With PBEsol, we obtain for AlGaN2 [P3m1] a unit-cell edge length a of 3.147 Å and a lattice parameter c of 10.18 Å.
Measurements on CrSi2 (P6222) find a work function of 3.78 eV. Calculations on the (0001) surface of C40 CrSi2 [P6222] (8.5 Å film) with BLYP (remark: doubtful) yield a vacuum work function of 3.86 eV.
With PBEsol, we obtain for CuAl2SiN4(11-20) surface [No. 187] (6.3 Å film) an average nearest-neighbor distance ⟨dNN⟩ of 1.816 Å, a film thickness measured between the outermost atomic centers of 5.957 Å and a minimum nearest-neighbour distance of 1.639 Å.
Calculations on YLuHf4Zr2 [No. 25] with PBEsol yield a density of electronic states g(E) within roughly 0.4 eV on either side of the Fermi level of 0.953 states/eV per atom and a ΔE_mix vs. P-6m2 LuHf2Zr and P-6m2 YHf2Zr of 1.886 meV atom⁻¹.
Calculations on P_{C} (site 1 of 3) in Ti4NbAl2C3 [No. 160] (1 in 12) with PBEsol yield a unit-cell edge length a of 3.083 Å, a lattice parameter c of 48.58 Å, a mean distance between the dopant and its 6 nearest neighbours of 2.286 Å and a volume change per atom of 2.126 %.
Calculations on zincblende GaBi with PBE yield a density of electronic states g(E) within roughly 0.4 eV on either side of the Fermi level of 0.149 states/eV per atom.
Calculations on Ga4Al2As5Sb [No. 6] with PBEsol yield a unit-cell edge length a of 7.034 Å, a b-axis lattice constant of 4.062 Å and a lattice parameter c of 9.955 Å.
As measured, bulk ZrO2 (phase not stated) has a band gap of 5.8 eV (indirect). Calculations on anatase-type ZrO2(001) surface (5.3 Å film) with SCAN yield a theoretical energy band gap of 4.11 eV.
With HSE06@PBE, we obtain for the (11-20) surface of LaBiS3 [P3m1] (9.2 Å film) a theoretical energy band gap of 2.74 eV.
With LDA, we obtain for CaMnO3(100) surface [No. 62] (8.0 Å film) (remark: not the ground state) an EA of 5.71 eV.
Calculations on Al6As5P [No. 8] with PBEsol yield a P–neighbour distance averaged over the 4 closest atoms of 2.386 Å and an As–neighbour distance averaged over the 4 closest atoms of 2.456 Å.
Calculations on L10 NiFe(110) surface (5.2 Å film) with PET-OMat-S (machine-learned potential) yield a surface energy of 2.49 J m-2.